Simulation summary

At the r²SCAN+rVV10 level, one H2O molecule in B-doped silica glass with B/Si = 4/15 (simulated as Si30B8O72) (at one cell's bottleneck, in a ring of 6 Si, 2 B and 8 O atoms, centred 2.18 Å from the nearest atom of the undisturbed glass, closest contact H to O 1.62 Å, at the transition state) (remark: the glass is a bond-switching model) shows a molecular Bader charge of -0.03 e, a greatest distance between bonded atoms of the molecule of 0.972 Å, a greatest distance moved by any atom of the glass of 0.38 Å and an E_strain (glass) of 0.73 eV.